Calculated properties

DFT (LDA) gives a two-dimensional structure of HfS₂ (+1% uniaxial strain along a shortest lattice vector) an ionization potential of 6.61 eV.

DFT (r2SCAN) gives a sheet of SnS2 an ionization potential of 7.13 eV.

WC predicts that a two-dimensional structure of Sb₂SeTe₂ (+4.8% biaxial strain in its plane) has an ionization potential of 5.36 eV.

optB86b-vdW gives a two-dimensional structure of SnGeBi₄Te₈ (remark: doubtful: the k-points may have missed a band edge, or a crossing of bands) an ionization potential of 5.23 eV.